Computed values

wurtzite gallium nitride (P63mc), complex formed by As on the N site and Mn on the Ga site (As_N–Mn_Ga), charge -1, spin 5/2, about C3v symmetry, nucleus: Ga with 4 N at 1.95 to 1.96 Å, 4.64 Å from the atom with the most spin by PBEsol on HSE06 geometries (remark: the isotropic part lacks core polarization) -> ⁶⁹Ga isotropic hyperfine coupling 30.3 MHz, b(⁶⁹Ga) (axial hf term, A∥ = a + 2b) 1.11 MHz
monoclinic gallium oxide, complex formed by Be on the Ga site and an O vacancy (Be_Ga–V_O), charge 0, spin 1/2, on the Ga site with 4 O at a mean 1.84 Å and the O site with 3 Ga at a mean 1.91 Å, about Cs symmetry, nucleus: Ga with 4 O at 1.83 to 1.88 Å, 3.42 Å from the atom with the most spin by hybrid DFT (HSE06) (remark: this charge is never the stable one; the isotropic part lacks core polarization) -> ⁶⁹Ga isotropic hyperfine coupling 146 MHz, b(⁶⁹Ga) (axial hf term, A∥ = a + 2b) 4.35 MHz